Ga₅NP₄ (Imm2); PET-MAD-S 1.6 (machine-learned potential); shear modulus (Hill average): 58.13 GPa; Young's modulus (Hill average): 143.9 GPa; Poisson's ratio (Hill average): 0.237; Vickers hardness (empirical estimate): 8.778 GPa; longitudinal speed of sound in a polycrystal: 6.162 km/s; transverse speed of sound in a polycrystal: 3.616 km/s
CaZn2Bi2 (P-3m1); GGA-PBEsol; energy of formation: -0.26 eV per atom
KLaS₂ (potassium lanthanum sulfide) (R3̄m), (112̄0) facet, 8.5 Å thick layer; r2SCAN+D3(BJ)-ATM; electron affinity: 1.69 eV
Sc2O, (101) film, about 12 Å thick, with La for the outermost Sc; HISS+SOC; density of states within about 0.2 eV of the Fermi level: 0.504 states/eV per atom
CuAu3 (P63/mmc); r²SCAN; density: 16.80 g/cm³; mean distance to the nearest neighbour: 2.782 Å; lattice constant a: 5.631 Å; lattice constant c: 4.713 Å; mean distance from Cu to its 12 nearest neighbours: 2.832 Å; mean distance from Au to its 12 nearest neighbours: 2.841 Å
Cr6Rh5Pt (Immm), (001) surface, 5.6 Å film; PBEsol+DMFT; calculated band gap: 0.00 eV
Cu₄NiPt₄ (I4/mmm), (001) facet, 3.7 Å thick layer; HSE; density of states within about 0.2 eV of the Fermi level: 0.438 states/eV per atom; spin polarisation near the Fermi level: -3.93 %; largest spin moment on one atom: 0.989 μB
B20 NiSi (P213), Ti substituting for Ni, 1 in 16; HSE; substitution energy: -0.40 eV
Sr3Zr2PbO9 (P-3m1); MACE-MPA-0 (machine-learned potential); volume: 15.1 Å³ per atom
HoSF (P4/nmm), (100) surface, 5.6 Å film; r²SCAN (remark: doubtful: the cell isn't fully relaxed); largest spin moment on one atom: 3.918 μB
Pt₂YMg₄ (P4₂/mnm), neutral point defect Vac_Pt, 28-atom supercell; r2SCAN+SOC; density of states within about 0.4 eV of the Fermi level: 0.513 states/eV per atom
Mg2CdO3 (Cc), (010) surface, 15.1 Å film; HISS; calculated band gap: 3.92 eV